Simulation summary

compound, space group, theory, remark, highest zone-center phonon frequency [cm-1]
CaZrO3, R-3, DFT-r2SCAN, without LO-TO splitting, 654